First-principles data

When the etch step (*Ge)2(*GeH)Si(OH) + H2O(g) + H2O(g) → (*Ge)(*GeH)Si(OH)2 + *GeH + H2O(g) (H2O breaking the Si-Ge back bond, with a second H2O as the proton's relay) on (100)-oriented Si0.5Ge0.5 with a 2×1 surface whose dimer atoms each carry one H (reacting Si: initial d(Si-O) = 1.66 Å, d(Si-Ge) = 2.39, 2.39, 2.46 Å, 2.39 Å bond broken, 1.22 nm² supercell) is calculated with rev-vdW-DF2//r²SCAN+rVV10 (remark: r2SCAN+rVV10 missed its lab check on barriers; one random arrangement of the alloy), the activation barrier (from the adsorbed state) is 1.34 eV, the transition-state energy (relative to the separated reactants) is 0.43 eV and the reverse barrier (from the adsorbed products) is 1.08 eV. When the etch step (*Ge)2(*SiH)SiH + HCl(g) → (*Ge)2SiHCl + *SiH2 (HCl breaking the Si-Si dimer bond; Ge in place of two of the site's Si neighbours) on Si(100)-(2×1), with one H on each dimer atom (1.18 nm² cell) is calculated with ωB97M-V//r²SCAN+rVV10 (remark: r2SCAN+rVV10 missed its lab check on barriers), the activation barrier (from the adsorbed state) is 1.50 eV, the transition-state energy (relative to the separated reactants) is 1.34 eV, the reverse barrier is 2.39 eV and the overall barrier (largest rise from any state to a later one) is 1.50 eV.